Calculated properties

C6H6In2F2O4 (P-1)
functional: HSE06+D3
remark: doubtful
hole effective mass (harmonic mean over directions): 4.245 m₀

Li2ThBi2 (P-3m1), at 2 GPa
functional: DFT (r2SCAN)
hole effective mass (harmonic mean over directions): 0.287 m₀

As1 Br2 Cl1 Sr3 (P4/mmm), -1% biaxial strain in the (001) plane
functional: DFT (r2SCAN)
hole effective mass (harmonic mean over directions): 0.413 m₀
E_strained − E_unstrained: 2.240 meV atom⁻¹
average in-plane stress (tensile positive): -0.969 GPa

Sr2SiGeH12 (R-3m), +2.4% biaxial strain in the (0001) plane
functional: DFT (r2SCAN)
remark: doubtful
hole effective mass (harmonic mean over directions): 0.759 m₀

Al1 Cl4 Cs2 F4 Sc1 (I4/mmm)
functional: DFT (PBEsol)
hole effective mass (harmonic mean over directions): 1.387 m₀

Br1 O1 Y1 (R-3m)
functional: r²SCAN+rVV10
hole effective mass (harmonic mean over directions): 2.477 m₀

ordered PbCdS0.5Se1.5 (R3m)
functional: SG4
hole effective mass (harmonic mean over directions): 0.625 m₀

Li2AuTaSe2S2 (Fmm2), on the lattice of Li2AgTaSe2S2
functional: r²SCAN+SOC
hole effective mass (harmonic mean over directions): 1.010 m₀

CH3F (P21/c)
functional: rVV10
remark: doubtful
hole effective mass (harmonic mean over directions): 2.891 m₀

β-WO3 (Pbcn), -1% biaxial strain in the (001) plane
functional: DFT (r2SCAN)
remark: doubtful
hole effective mass (harmonic mean over directions): 1.996 m₀

H3 I1 Li1 N1 (P21)
functional: OFR2
remark: doubtful
hole effective mass (harmonic mean over directions): 1.168 m₀

Se3 Sr1 Zr1 (Pnma), +0.5% uniaxial strain along [001]
functional: DFT (PBEsol)
remark: doubtful: the gap is so narrow that the bands may be inverted
hole effective mass (harmonic mean over directions): 0.528 m₀

C8H4N2Se2 (P21/c)
functional: DFT (LDA)
hole effective mass (harmonic mean over directions): 3.400 m₀

Bi2 O1 S2 (P4/nmm), -2.25% biaxial strain in the (001) plane, other dimensions held
functional: rev-vdW-DF2
hole effective mass (harmonic mean over directions): 0.176 m₀
E_strained − E_unstrained: 16.17 meV atom⁻¹
average in-plane stress (tensile positive): -5.293 GPa

Br1 Cl3 Fr3 Na1 (Amm2)
functional: DFT (PBEsol)
remark: doubtful
hole effective mass (harmonic mean over directions): 1.237 m₀

cubic PbHfO3 (Pm-3m)
functional: LDA (VWN)
remark: doubtful
hole effective mass (harmonic mean over directions): 0.467 m₀

B4 N5 Sc1 (I-4)
functional: MVS
hole effective mass (harmonic mean over directions): 1.527 m₀

SrS (Pm-3m), at 1.5 GPa
functional: AM05
hole effective mass (harmonic mean over directions): 0.403 m₀

Ba2 O8 Si3 (P21)
functional: TASK
remark: doubtful
hole effective mass (harmonic mean over directions): 6.447 m₀

MgHg2S3 (Cc)
functional: DFT (PBEsol)
remark: doubtful: it relaxed to a cell whose proportions differ from the given one's by over 8%
hole effective mass (harmonic mean over directions): 0.248 m₀
isotropic shear modulus μ (Hill approximation): 16.30 GPa
Hill Young's modulus E_H: 44.78 GPa
highest Γ-point phonon frequency of the simulation cell: 344.5 cm⁻¹
energy relative to the Imm2 ordering: 0.272 meV atom⁻¹
Poisson's ratio from the Hill-averaged bulk and shear moduli: 0.373

InAl4As4Sb (R3m), +0.5% biaxial strain in the (0001) plane
functional: DFT (PBEsol)
hole effective mass (harmonic mean over directions): 0.212 m₀
E_strained − E_unstrained: 0.514 meV atom⁻¹
average in-plane stress (tensile positive): 0.667 GPa

Ca1 Hg1 K1 Sb1 (P-43m)
functional: DFT (r2SCAN)
hole effective mass (harmonic mean over directions): 0.411 m₀
isotropic shear modulus μ (Hill approximation): 18.68 GPa
Hill Young's modulus E_H: 45.45 GPa
C11: 54.07 GPa
C12: 13.09 GPa

Ba1 Li2 Nb2 O7 (I4/mmm), on the lattice of Li2SrNb2O7
functional: DFT (r2SCAN)
hole effective mass (harmonic mean over directions): 1.507 m₀

In3Ga2P4As (I-4m2), at 6 GPa
functional: DFT (r2SCAN)
hole effective mass (harmonic mean over directions): 0.202 m₀